Computed values

| crystal | symmetry | method | result |
|---|---|---|---|
| KRuBr6 | #216 | r²SCAN | maximum local moment m_max 1.87 μ_B; spontaneous magnetization 0.00 T; lowest energy among non-FM spin configurations, referenced to FM -22 meV per magnetic atom |
| Fe3O2F5 | #20 | r2SCAN+U | spontaneous magnetization 0.00 T; lowest energy among non-FM spin configurations, referenced to FM -173.4 meV per magnetic atom |